Within r²SCAN, S substituting for Ti at the (011) twin boundary in C54 TiSi2 (substituting on the most open Ti site, one solute atom per 1.13 nm², with a the shortest axis and c the longest) (remark: not checked against measurements) is found to have a ΔE_seg from a substitutional site in bulk TiSi2 (negative = attractive) of -0.67 eV.